With r2SCAN, we obtain for ZnCdAl2Ga2O8 in C2/m a maximum zone-centre vibrational frequency of the computational cell of 726.4 cm-1 and a mixing enthalpy with respect to C2/m ZnCdGa4O8 and C2/m ZnCdAl4O8 of 14.13 meV per atom.
Calculations on CaZn4Te5 (calcium zinc telluride) in I-4m2, no. 119 with LDA yield an average volume per atom of 29.5 Å3/atom.